Computed values

Q: What does WC give for La6Pt4CuAuIn6 (P-62m) (remark: doubtful: it includes the strain energy of another functional's geometry)?
A: The ΔE_mix vs. P-62m La3Pt2CuIn3 and P-62m La3Pt2AuIn3 is 0.923 meV/atom.